First-principles data

According to DFT (r2SCAN), Nb2SiTe4 in P21/c has a bulk modulus B0 of 28 GPa. At the DFT (r2SCAN) level, Ti4O3N in Pm-3m shows a net spin moment of 0.03 μ_B/atom. At the r2SCAN+D4 level, Ra5Hg3Sb in Cmcm shows an exfoliation energy per unit area of 33.1 meV/Å^2 and an exfoliation energy without dispersion correction of 27.7 meV/Å^2. According to the study of adsorption in HSE06+D4 (starting from r2SCAN+rVV10's structures), the (100) surface of BaHfSe3 in Pnma (slab: large) has a HSE06-D4 adsorption energy of CO of -0.83 eV. According to DFT (r2SCAN), Y2RuPd in P4/mmm has a bulk modulus B0 of 107 GPa. According to r2SCAN+rVV10, RbSc7Ta2B16O2 in R-3m has a bulk modulus B0 of 200 GPa. At the DFT (r2SCAN) level, the (110) surface of PbSi3C4 in P-43m shows an IP of 4.83 eV. At the DFT (r2SCAN) level, HfZr2TiSi6Se2 in Amm2 shows a net spin moment of 0.00 μ_B/atom. According to DFT (r2SCAN), the (011) surface of SrLaCdNbO6 in P21 has a surface energy γ of 1.18 J/m². According to DFT (r2SCAN), Ru2NbO6 in C2/m (remark: the magnetic order is undecided) has a net spin moment of 0.00 μ_B/atom. At the DFT (r2SCAN) level, Fe6GaSb3 in R3m shows a bulk modulus B0 of 94 GPa. According to DFT (r2SCAN), the (010) surface of Na2Ge2O5 in Pbca has an IP of 4.66 eV. According to DFT (r2SCAN), Lu2Ti2O5Se2 in I4/mmm has a net spin moment of 0.00 μ_B/atom. According to DFT (r2SCAN), the (011) surface of Li2ZnSiS4 in Pc has a surface energy γ of 0.42 J/m². At the DFT (r2SCAN) level, La2YO3 in P-3m1 shows a net spin moment of 0.00 μ_B/atom. According to hybrid DFT (HSE06), BaNiO2 in Pnma has a calculated smallest direct band-gap energy Eg,dir of 3.24 eV and a calculated band gap including spin-orbit coupling of 3.16 eV. According to DFT (r2SCAN), RbZr5ON5 in P21/m has an E_form of -1.96 eV per atom. According to hybrid DFT (HSE06), MoSi2P4 in R3m has a calculated smallest direct band-gap energy Eg,dir of 0.95 eV and a calculated band gap including spin-orbit coupling of 0.83 eV. According to DFT (r2SCAN), the (114) surface of BeSiB2P4 in I-4 (remark: may be polar) has a surface energy γ of 1.68 J/m². According to DFT (r2SCAN), ZnBeF4 in Cmcm has a bulk modulus B0 of 58 GPa. According to r2SCAN+rVV10, Mg4MnTe5 in I-4 has an interband spacing to the next-higher band at the electron band edge of 0.19 eV, a closest approach in energy of the top valence band to the next lower band around the VBM of 0.00 eV, a hole effective mass in the lightest direction of 0.94 mₑ, a largest principal effective mass of holes of 0.95 mₑ, an abs(Ev↑ − Ev↓) of 0.60 eV and a vertical energy spacing from the valence band edge to the next band below of 0.00 eV. At the DFT (r2SCAN) level, Hf8Cd2Al2N5 in P-3m1 shows an atomic volume of 15.2 Å³/atom. At the DFT (r2SCAN) level, the (110) surface of Ba3GaO in Pm-3m shows a work function Φ of 2.07 eV. At the DFT (r2SCAN) level, ordered OsGa0.5Al1.5 in C2 shows a shear modulus G of 123 GPa and an E of 307 GPa.